First-principles data

[DFT (r2SCAN)] HfTi5Ga2O2 in Amm2: calculated energy gap = 0.00 eV